## diamond cubic Si (Fd-3m), Ni on Si's site, charge +1, spin 1/2, about C3v symmetry, nucleus: Si with 4 Si at 2.35 to 2.37 Å, 5.99 Å from the atom with the most spin, mean of 3 alike
r2SCAN on HSE06 geometries results
remark: sensitive to the k-mesh; the isotropic part lacks core polarization
isotropic hyperfine interaction with the ²⁹Si nucleus: -6.77 MHz
A_dip(²⁹Si) (A∥ = A_iso + 2A_dip): -1.62 MHz

## solid SiBr4, molecular crystal, space group Pa-3, 8 formula units per primitive cell
r2SCAN-D4//rev-vdW-DF2 results
remark: the same calculation in rev-vdW-DF2 missed its lab check on differences between like compounds
static sublimation energy without vibrational contributions: 52.8 kJ mol⁻¹
molar enthalpy of sublimation at T = 298 K: 47.9 kJ mol⁻¹
D4 London dispersion contribution to the sublimation energy (no vibrations): 35.7 kJ mol⁻¹

## gas-phase reaction Ge(NH2)2(NMe2)2 → Ge(NH2)2(NMe2) + NMe2
a collision-limit estimate on ωB97M(2)//PBE0-D3(BJ) results
remark: not checked against measurements
log₁₀ of the upper-bound high-pressure-limit rate coefficient in s⁻¹ at 200 °C: -14.4
log₁₀ of the upper-bound high-pressure-limit rate coefficient in s⁻¹ at 300 °C: -8.3
log₁₀ of the upper-bound high-pressure-limit rate coefficient in s⁻¹ at 400 °C: -4.1

## tetragonal (P42/nmc) ZrO2 with Ti on 12.5% of the cation sites, clamped to the polar phase's (111) plane at +2% biaxial strain, in its own lowest orientation, one quasi-random Zr28Ti4O64 cell
GGA-PBEsol results
remark: the same calculation in r2SCAN+rVV10 missed its lab check; the tetragonal cell is distorted, and is tetragonal only on average; functionals disagree widely
mean strain-clamped static permittivity, electronic plus ionic: 50.3
static ε^S33 in the film frame, fourfold axis at ~55° to the film normal: 35.6
smallest eigenvalue of the static εr tensor at zero strain change: 20.2
intermediate principal clamped static permittivity ε^S: 45.0
highest principal component of the static clamped-strain permittivity: 85.7

## tetragonal (P42/nmc) ZrO2 with Al on 12.5% of the cation sites, Si on 6.25% of the cation sites and compensating vacancies on 3.12% of the O sites, stress-free, one quasi-random Zr26Al4Si2O62 cell
r2SCAN+rVV10 results
remark: not checked against measurements
ε∞ (mean): 4.73

## non-crystalline In–Ga–Zn oxide with [In]:[Ga]:[Zn] = 2:1:2, O atom (bonded to 1 In, 1 Ga and 1 Zn; 2.47 Å from the defect) at an O vacancy (charge 0; the missing O was bonded to 2 In and 2 Zn; nearest metals Zn at 1.8 Å, In at 1.9 Å, Zn at 2.2 Å, In at 2.5 Å and In at 2.9 Å)
LAK on r2SCAN geometries results
remark: such values missed their lab check; a learned potential made the glass; it may ionize in a larger cell
¹⁷O quadrupolar coupling constant C_Q: -2.38 MHz

## the gas-phase ion-pair formation e⁻ + Hdmpd → CH3CCHC(CH2)CH3⁺ (rearranged) + CH3⁻ + e⁻, parent molecule: 2,4-dimethyl-1,3-pentadiene
B2GP-PLYP-D3(BJ)//ωB97X-D3(BJ) results
remark: not checked against measurements
0 K thermochemical limit for the reaction: 9.97 eV

## gas-phase dissociative ionization e⁻ + PH2(tBu) → PH2⁺ + tBu + 2 e⁻
CCSD(T)//ωB97X-D3(BJ) results
remark: not checked against measurements
0 K thermochemical limit for the reaction: 12.60 eV